First-principles data

Formula; Symmetry; System; Method; Remark; Result; experiment
I41/amd HfSiO4(101) on F-43m CdTe(110); -; -; r2SCAN+rVV10 with HSE06 band edges; -; "VBM of HfSiO4 relative to CdTe -2.35 eV; CBM of HfSiO4 relative to CdTe 3.65 eV"; -
antifluorite Li2O(111)/layered LiNbO2(0001); -; -; r2SCAN+rVV10; -; "ideal work of separation (W_sep) 1.42 J m⁻²; shortest interfacial contact distance 1.86 Å; interfacial dipole shift 0.996 eV"; -
Fm-3m AgBr(100) on P63/mmc CuAlO2(10-10); -; -; r2SCAN+rVV10 with HSE06 band edges; -; "VBM of AgBr relative to CuAlO2 0.0895 eV; CBM of AgBr relative to CuAlO2 -1.47 eV"; -
Bi/Ge(100); -; -; r2SCAN with HSE06 band edges; -; "Schottky barrier Φn 0.475 eV; Schottky barrier Φp 0.177 eV"; -
Ta2Si; I4/mcm, No. 140; -; r2SCAN meta-GGA; -; net magnetic moment μ 0.00 Bohr magnetons per atom; -
orthorhombic FeAl3Si2(001)/tetragonal Ba2SnO4(001); -; -; r2SCAN+rVV10; -; "shortest interfacial contact distance 1.81 Å; interfacial dipole shift 4.11 eV"; -
orthorhombic SrZrO3(010)/monoclinic Ga2O3(100) interface; -; -; r2SCAN+rVV10 with HSE06 band edges; -; "VBM of SrZrO3 relative to Ga2O3 -0.0567 eV; CBM of SrZrO3 relative to Ga2O3 1.08 eV"; -
tetragonal ZrH2(101)/tetragonal ZnF2(101) stack; -; -; r2SCAN+rVV10 with HSE06 band edges; this method failed a lab check: a barrier's change between two metals on one substrate; "Schottky barrier Φn 1.61 eV; Schottky barrier Φp 4.54 eV"; -
cubic KMgF3(100)/tetragonal La2O2Te(101), coincidence cell 2; -; -; r2SCAN+rVV10; -; "ideal work of separation (W_sep) 1.01 J m⁻²; shortest interfacial contact distance 2.04 Å; interfacial dipole shift 0.900 eV"; -
β-Al0.5In0.25Ga1.25O3/β-Al0.75Ga1.25O3 on β-Al0.75Ga1.25O3(010); -; -; a dielectric-dependent hybrid+SOC; this method failed a lab check: barrier for holes; VBM of β-Al0.5In0.25Ga1.25O3 relative to β-Al0.75Ga1.25O3 0.111 eV; -
TiTaC; Imma, No. 74; -; r2SCAN meta-GGA; -; ΔHf -0.65 eV/atom; -
Lu2Hf4Ga3N3; Cmcm, No. 63; (110) slab; r2SCAN meta-GGA; -; work function φ 3.09 eV; -
antifluorite Ir2P(100)/rock-salt MgO(100) stack, coincidence cell 2; -; -; r2SCAN+rVV10 with HSE06 band edges; this method failed a lab check: a barrier's change between two metals on one substrate; "Schottky barrier Φn 3.02 eV; Schottky barrier Φp 3.67 eV"; -
tetragonal ZrSiS(001)/hexagonal AlN(10-10) stack; -; -; r2SCAN+rVV10 with HSE06 band edges; this method failed a lab check: a barrier's change between two metals on one substrate; "Schottky barrier Φn 3.74 eV; Schottky barrier Φp 1.90 eV"; -
NaTaO3(120) with an Ir(001) overlayer; -; -; r2SCAN+rVV10; -; interface spacing 1.46 Å; -
monolayer WSSe (S side down) on Ti(0001); -; -; r2SCAN+rVV10; the sheet didn't stay whole; "unrelaxed work of adhesion 2.31 J m⁻²; interface distance d 2.01 Å; contact work function 4.66 eV; E_vac(with sheet) − E_vac(without sheet) -0.646 eV"; -
P-6m2 ZrTe(10-11) on Pn-3m Cu2O(110); -; -; r2SCAN+rVV10 with HSE06 band edges; this method failed a lab check: a barrier's change between two metals on one substrate; "Schottky barrier Φn 0.630 eV; Schottky barrier Φp 1.32 eV"; -
orthorhombic Sr2Ta2O7(010)/hexagonal CuAlO2(10-10); -; -; r2SCAN+rVV10; -; "ideal work of separation (W_sep) 0.838 J m⁻²; shortest interfacial contact distance 2.16 Å; interfacial dipole shift -2.31 eV"; -
cubic LiI(100)/half-Heusler TmNiSb(110); -; -; r2SCAN+rVV10; -; "ideal work of separation (W_sep) 0.946 J m⁻²; shortest interfacial contact distance 2.60 Å; interfacial dipole shift -0.989 eV"; -
Fm-3m Ag(110) on F-43m CdS(110); -; -; r2SCAN+rVV10 with HSE06 band edges; this method failed a lab check: a barrier's change between two metals on one substrate; "Schottky barrier Φn 0.550 eV; Schottky barrier Φp 1.56 eV"; Ag on CdS: Schottky barrier for electrons 0.56 eV (300 K, n-type, highest reported value)
Nb2CP MAX phase; -; -; r2SCAN meta-GGA; -; bulk modulus B0 233 GPa; -
orthorhombic Mo2C(111)/monoclinic HfO2(111); -; -; r2SCAN+rVV10; this method failed a lab check: work of separation; ideal work of separation (W_sep) 2.32 J m⁻²; -
Fm-3m ScN(100) on P42/mnm MgSb2O6(100); -; -; r2SCAN+rVV10 with HSE06 band edges; -; "VBM of ScN relative to MgSb2O6 1.72 eV; CBM of ScN relative to MgSb2O6 -0.632 eV"; -
RhPtBe4; F222, No. 22; -; r2SCAN meta-GGA; -; ΔHf -0.61 eV/atom; -